* InGaZnO₄ with an amorphous structure, O atom (bonded to 2 Ga and 1 Zn; 2.77 Å from the defect) at an O vacancy holding one H (charge -1; as H on metal; the missing O was bonded to 1 Ga and 2 Zn; nearest metals Zn at 1.9 Å, Ga at 2.0 Å, Zn at 2.1 Å, Ga at 2.6 Å and Zn at 2.9 Å): r²SCAN (remark: such values missed their lab check; a learned potential made the glass; metals trap two of the electrons, and in HSE06 such forms are almost never as stable as charge +1; includes a lasting rearrangement of the glass) nuclear quadrupole coupling constant C_Q of ¹⁷O 5.25 MHz, electric-field-gradient (EFG) asymmetry η 0.40